crystal; symmetry; case; theory; remark; computed bandgap energy [eV]; measured
Li2HgSnSeTe3; Cm; -; GW (G₀W₀@r2SCAN); -; 1.52; -
La2Y2PSbBi2; P2/m; -2.4% biaxial strain in the (100) plane; MS-PBEl; -; 0.00; -
MgIrPtZn; F-43m; -; N12-SX; -; 0.00; -
K3AuSe2; R-3c; -; HSE06; -; 3.06; -
GaAlNP; P-4m2; -; HSE06; doubtful; 0.25; -
Ru5Ni; P-6m2; uniaxial strain ε = +3.6% along [1-100]; PBEsol; -; 0.00; -
Li2ClI; I-42d; -3% isotropic strain within the (001) plane; GW (G₀W₀@r2SCAN); -; 7.08; -
Li2PdGa; F-43m; -; HISS; -; 0.00; -
K3VS2Se2; Cmm2; -; RS-DDH; -; 5.05; -
MgZr2Rh; P4mm; +1.5% uniaxial strain along [110], other dimensions held; HSE06; -; 0.00; -
V2O5; P-1; uniaxial strain ε = +1% along [100]; DD-r2SCANH; -; 3.84; unstrained V2O5 (Pmmn): band gap 2.3 eV
HfCo2Ga; Fm-3m; uniaxial strain ε = -3% along [111]; PBEsol+DMFT; -; 0.00; -